| Crystal | Symmetry | System | Functional | Remark | Formation enthalpy [eV atom⁻¹] |
|---|---|---|---|---|---|
| Ag<sub>2</sub>CaGeS<sub>2</sub>Se<sub>2</sub> | Fmm2, orthorhombic | - | DFT (r2SCAN) | - | -0.76 |
| HfSc3Ru6Ni2 | R3m | - | BLYP | doubtful: it includes the strain energy of another functional's geometry | -0.45 |
| Ca2ScRuO6 | C2/m | - | SevenNet-0 (machine-learned potential) | - | -2.49 |
| Ti<sub>5</sub>Mo<sub>4</sub>Ru | P4/mmm, tetragonal | - | hybrid DFT (HSE06) | - | -0.15 |
| WPd<sub>4</sub> | I4/m, tetragonal | - | hybrid DFT (HSE06) | doubtful: it includes the strain energy of another functional's geometry | -0.14 |
| CrPd<sub>5</sub>Cu<sub>2</sub> | I4/mmm, tetragonal | - | DFT (r2SCAN) | not the ground state | -0.13 |
| Ru<sub>2</sub>NiSn | P4/mmm, tetragonal | - | hybrid DFT (HSE06) | - | 0.06 |
| HfTe<sub>5</sub> | Cmcm, orthorhombic | - | SCAN+rVV10 | - | -0.47 |
| HgGe<sub>2</sub>SnS<sub>4</sub> | Cmmm, orthorhombic | - | hybrid DFT (HSE06) | doubtful: it includes the strain energy of another functional's geometry | -0.11 |
| TiSTe | P2/m, monoclinic | - | DFT (PBEsol) | doubtful: it includes the strain energy of another functional's geometry | -1.03 |
| CrTl | Fd-3m, cubic | - | DFT (r2SCAN) | - | 0.49 |
| Pt<sub>2</sub>Ir<sub>3</sub>Al<sub>5</sub> | P4/mmm, tetragonal | - | DFT (r2SCAN) | - | -1.03 |
| K2AgCuTe2 | P-6m2 | - | mBEEF | - | -0.74 |
| Y<sub>2</sub>Fe<sub>2</sub>In | Cmmm, orthorhombic | - | hybrid DFT (HSE06) | - | 0.33 |
| Cu<sub>2</sub>CdSiS<sub>4</sub> | I-42m, tetragonal | - | DFT (PBEsol) | - | -0.55 |
| Mn<sub>2</sub>Pd<sub>3</sub>Ag<sub>4</sub>Au<sub>2</sub> | C2/m, monoclinic | ferromagnetic | hybrid DFT (HSE06) | - | -0.29 |
| Ga2InAlPSb3 | P1 | ordered P1 structure with 83% unlike-atom pairs | DFT (PBEsol) | - | -0.11 |
| RbPaF<sub>6</sub> | Cmme, orthorhombic | - | DFT-LDA | doubtful: it includes the strain energy of another functional's geometry | -3.73 |
| NbAlCo | P6<sub>3</sub>/mmc, hexagonal | - | RPA@r2SCAN | - | -0.29 |
| Mg3Zn3Se5Te | P3m1 | - | DFT (PBEsol) | - | -0.87 |
| CuSbTe<sub>3</sub> | Cmc2<sub>1</sub>, orthorhombic | - | optB86b-vdW | doubtful: it includes the strain energy of another functional's geometry | 0.00 |
| Zr<sub>5</sub>PbSe<sub>8</sub> | C2/m, monoclinic | - | PET-MAD-S 1.6 (machine-learned potential) | doubtful: it includes the strain energy of another functional's geometry | -1.31 |
| CuCdAlS<sub>3</sub> | Cm, monoclinic | - | RPA@r2SCAN | - | -1.00 |
| Hf2Ta2Se7Te | Pm | - | HSE06+D3(BJ) | doubtful: it includes the strain energy of another functional's geometry | -1.08 |
| Ta<sub>2</sub>NbW<sub>5</sub> | Amm2, orthorhombic | - | PET-OMAD-S (machine-learned potential) | - | -0.06 |
| CaTiMnP<sub>2</sub> | I-4m2, tetragonal | - | DFT (PBEsol) | - | -0.93 |
| LaZrPd<sub>6</sub> | P4/mmm, tetragonal | - | r2SCAN-L | - | -0.79 |
| TiRhCoCu | F-43m, cubic | - | SCAN | doubtful: it includes the strain energy of another functional's geometry | -0.38 |
| Cd<sub>2</sub>Al<sub>3</sub> | P-3m1, trigonal | - | rMS-RPBEl | - | 0.29 |
| InB3SbAs3 | P1 | - | PET-OMat-S (machine-learned potential) | - | 0.27 |
| SrNiPdSi | P-3m1, trigonal | - | DFT (PBEsol) | - | -0.59 |
| CrPtNi6 | P4/mmm | - | DFT (r2SCAN) | doubtful: it includes the strain energy of another functional's geometry | 0.01 |